DFT results

Compound, Case, Theory, Magnetic moment within the fragment of 1 Al and 1 Cl's atomic spheres (at 60.58 fs) [μB], Magnetic moment within the fragment of 1 Al and 1 Cl's atomic spheres (at 72.69 fs) [μB], Magnetic moment within the fragment of 1 Al and 1 Cl's atomic spheres (at 85.25 fs) [μB], Magnetic moment within the fragment of 1 Al and 1 Cl's atomic spheres (at 96.45 fs) [μB]
initially clean α-Al2O3(0001) after substitution of O by 2 Cl (2.9 nm⁻²), "recoil ejection of AlCl from the surface, kick along the outward normal to the group fragment of 1 Al and 1 Cl as a whole with ligands that it shared with its neighbours, which has 3 Al-O and 1 Cl-Al bonds to the surface and whose Al lies 2.31 Å below the highest atom, 1.37 nm² cell at 0 K, one trajectory after a recoil of 22.56 eV", r²SCAN molecular dynamics, 0.42, 0.41, 0.37, 0.34